Within r2SCAN, V3Fe (P4/mmm) is found to have a volume-normalised absorption cross-section of a small spherical particle in water over 400–700 nm of 10 μm²/μm³ and a volume-normalised absorption cross-section of a small spherical particle in water over 700–1350 nm of 4.0 μm²/μm³.
Within r2SCAN, Ti2CrCu (P4/mmm) is found to have a volume-normalised absorption cross-section of a small spherical particle in water over 400–700 nm of 12 μm²/μm³ and a volume-normalised absorption cross-section of a small spherical particle in water over 700–1350 nm of 5.8 μm²/μm³.
Within r2SCAN, the terbium iridium germanide TbIrGe₂ (Immm) is found to have a volume-normalised absorption cross-section of a small spherical particle in water over 400–700 nm of 12 μm²/μm³ and a volume-normalised absorption cross-section of a small spherical particle in water over 700–1350 nm of 7.3 μm²/μm³.
Ca2Rh2Ge (Fdd2) was studied in r2SCAN, where its volume-normalised absorption cross-section of a small spherical particle in water over 400–700 nm equals 19 μm²/μm³ and its volume-normalised absorption cross-section of a small spherical particle in water over 700–1350 nm equals 5.9 μm²/μm³.
Within r2SCAN, intermetallic IrPt₅ (Cmmm) is found to have a volume-normalised absorption cross-section of a small spherical particle in water over 400–700 nm of 9.6 μm²/μm³ and a volume-normalised absorption cross-section of a small spherical particle in water over 700–1350 nm of 1.7 μm²/μm³.
the lanthanum magnesium cobalt antimonide La₂MgCoSb (P4/mmm) was studied in r2SCAN+rVV10, where its volume-normalised absorption cross-section of a small spherical particle in water over 400–700 nm equals 12 μm²/μm³ and its volume-normalised absorption cross-section of a small spherical particle in water over 700–1350 nm equals 6.3 μm²/μm³.
Pt₈Si₂B (C2/m) was studied in r2SCAN, where its volume-normalised absorption cross-section of a small spherical particle in water over 400–700 nm equals 16 μm²/μm³ and its volume-normalised absorption cross-section of a small spherical particle in water over 700–1350 nm equals 4.8 μm²/μm³.
intermetallic Y₅Sn₄ (P6₃/mcm) was studied in r2SCAN, where its volume-normalised absorption cross-section of a small spherical particle in water over 400–700 nm equals 16 μm²/μm³ and its volume-normalised absorption cross-section of a small spherical particle in water over 700–1350 nm equals 6.3 μm²/μm³.
Within r2SCAN, ordered CoGa₀.₅Al₀.₅ (P4/mmm) is found to have a volume-normalised absorption cross-section of a small spherical particle in water over 400–700 nm of 20 μm²/μm³ and a volume-normalised absorption cross-section of a small spherical particle in water over 700–1350 nm of 6.6 μm²/μm³.
the barium lanthanum boride Ba₃LaB₂₄ (P4/mmm) was studied in r2SCAN, where its volume-normalised absorption cross-section of a small spherical particle in water over 400–700 nm equals 5.9 μm²/μm³ and its volume-normalised absorption cross-section of a small spherical particle in water over 700–1350 nm equals 8.0 μm²/μm³.
Within r2SCAN, the yttrium cobalt silicide Y₄Co₇Si₆ (Im3̄m) is found to have a volume-normalised absorption cross-section of a small spherical particle in water over 400–700 nm of 17 μm²/μm³ and a volume-normalised absorption cross-section of a small spherical particle in water over 700–1350 nm of 4.3 μm²/μm³.
intermetallic ScHfZn₆ (Amm2) was studied in r2SCAN, where its volume-normalised absorption cross-section of a small spherical particle in water over 400–700 nm equals 17 μm²/μm³ and its volume-normalised absorption cross-section of a small spherical particle in water over 700–1350 nm equals 5.5 μm²/μm³.
Within r2SCAN, intermetallic Sc₂Pd₃Zn (P3̄m1) is found to have a volume-normalised absorption cross-section of a small spherical particle in water over 400–700 nm of 28 μm²/μm³ and a volume-normalised absorption cross-section of a small spherical particle in water over 700–1350 nm of 4.9 μm²/μm³.
Within r2SCAN, intermetallic FePt₄ (R3̄m) is found to have a volume-normalised absorption cross-section of a small spherical particle in water over 400–700 nm of 12 μm²/μm³ and a volume-normalised absorption cross-section of a small spherical particle in water over 700–1350 nm of 2.6 μm²/μm³.
Within r2SCAN, Ca₃Si₂N₂ (P2₁/m) is found to have a volume-normalised absorption cross-section of a small spherical particle in water over 400–700 nm of 10 μm²/μm³ and a volume-normalised absorption cross-section of a small spherical particle in water over 700–1350 nm of 8.4 μm²/μm³.
Within r2SCAN+rVV10, Y₄RhTe₂S (P2/m) is found to have a volume-normalised absorption cross-section of a small spherical particle in water over 400–700 nm of 12 μm²/μm³ and a volume-normalised absorption cross-section of a small spherical particle in water over 700–1350 nm of 13 μm²/μm³.
intermetallic Ca₄Au (Fdd2) was studied in r2SCAN, where its volume-normalised absorption cross-section of a small spherical particle in water over 400–700 nm equals 76 μm²/μm³ and its volume-normalised absorption cross-section of a small spherical particle in water over 700–1350 nm equals 5.6 μm²/μm³.
intermetallic Co₃Ni (Pmmn) was studied in r2SCAN, where its volume-normalised absorption cross-section of a small spherical particle in water over 400–700 nm equals 10 μm²/μm³ and its volume-normalised absorption cross-section of a small spherical particle in water over 700–1350 nm equals 3.6 μm²/μm³.
Within r2SCAN, intermetallic Ca₂Pt₃AgZn₄ (P4̄m2) is found to have a volume-normalised absorption cross-section of a small spherical particle in water over 400–700 nm of 23 μm²/μm³ and a volume-normalised absorption cross-section of a small spherical particle in water over 700–1350 nm of 4.8 μm²/μm³.
the copper platinum selenide CuPt₂Se₄ (Fd3̄m) was studied in r2SCAN, where its volume-normalised absorption cross-section of a small spherical particle in water over 400–700 nm equals 16 μm²/μm³ and its volume-normalised absorption cross-section of a small spherical particle in water over 700–1350 nm equals 6.4 μm²/μm³.
intermetallic LaMgAu₂Ga (I4̄m2) was studied in r2SCAN, where its volume-normalised absorption cross-section of a small spherical particle in water over 400–700 nm equals 23 μm²/μm³ and its volume-normalised absorption cross-section of a small spherical particle in water over 700–1350 nm equals 5.1 μm²/μm³.
Within r2SCAN, intermetallic Ru₅Ga₆ (Immm) is found to have a volume-normalised absorption cross-section of a small spherical particle in water over 400–700 nm of 19 μm²/μm³ and a volume-normalised absorption cross-section of a small spherical particle in water over 700–1350 nm of 6.0 μm²/μm³.
Within r2SCAN, intermetallic Pd₅PtGa₂ (Pbam) is found to have a volume-normalised absorption cross-section of a small spherical particle in water over 400–700 nm of 12 μm²/μm³ and a volume-normalised absorption cross-section of a small spherical particle in water over 700–1350 nm of 4.5 μm²/μm³.
Within r2SCAN, the niobium sulfide NbS (P6̄m2) is found to have a volume-normalised absorption cross-section of a small spherical particle in water over 400–700 nm of 12 μm²/μm³ and a volume-normalised absorption cross-section of a small spherical particle in water over 700–1350 nm of 9.3 μm²/μm³.
intermetallic Mg₅Ir₆Sn (Cmmm) was studied in r2SCAN, where its volume-normalised absorption cross-section of a small spherical particle in water over 400–700 nm equals 22 μm²/μm³ and its volume-normalised absorption cross-section of a small spherical particle in water over 700–1350 nm equals 7.9 μm²/μm³.
the barium palladium phosphide BaPd₂P₄ (I4/mmm) was studied in r2SCAN, where its volume-normalised absorption cross-section of a small spherical particle in water over 400–700 nm equals 18 μm²/μm³ and its volume-normalised absorption cross-section of a small spherical particle in water over 700–1350 nm equals 7.8 μm²/μm³.
Within r2SCAN, intermetallic ScZrZn₁₇ (R3m) is found to have a volume-normalised absorption cross-section of a small spherical particle in water over 400–700 nm of 8.9 μm²/μm³ and a volume-normalised absorption cross-section of a small spherical particle in water over 700–1350 nm of 4.4 μm²/μm³.
CaY6S8 (Fm-3m) was studied in r2SCAN, where its volume-normalised absorption cross-section of a small spherical particle in water over 400–700 nm equals 22 μm²/μm³ and its volume-normalised absorption cross-section of a small spherical particle in water over 700–1350 nm equals 27 μm²/μm³.
Within r2SCAN, intermetallic BaMg₃Zn (P2₁/m) is found to have a volume-normalised absorption cross-section of a small spherical particle in water over 400–700 nm of 20 μm²/μm³ and a volume-normalised absorption cross-section of a small spherical particle in water over 700–1350 nm of 4.4 μm²/μm³.
ordered YTe₀.₇₅Se₀.₂₅ (R3̄m) was studied in r2SCAN+rVV10, where its volume-normalised absorption cross-section of a small spherical particle in water over 400–700 nm equals 33 μm²/μm³ and its volume-normalised absorption cross-section of a small spherical particle in water over 700–1350 nm equals 9.7 μm²/μm³.
Within r2SCAN, intermetallic Cu₂Au₃Zn₂ (C2/m) is found to have a volume-normalised absorption cross-section of a small spherical particle in water over 400–700 nm of 25 μm²/μm³ and a volume-normalised absorption cross-section of a small spherical particle in water over 700–1350 nm of 2.2 μm²/μm³.
Within r2SCAN, Ti2NbP (Cmcm) is found to have a volume-normalised absorption cross-section of a small spherical particle in water over 400–700 nm of 13 μm²/μm³ and a volume-normalised absorption cross-section of a small spherical particle in water over 700–1350 nm of 4.8 μm²/μm³.